At the vdW-DF2 level, Pb₃Pt₁₂Sn (Im3̄m) shows an energy relative to the composition-weighted average of Pt₃Sn and Pt₃Pb in their Pm3̄m forms of 0.523 meV per atom.
According to r2SCAN, an antimony atom occupying a platinum lattice site (next to 6 S) in a sheet of Pt₃S₅Se (1 of 9 replaced) (remark: doubtful) has an EA of 4.57 eV.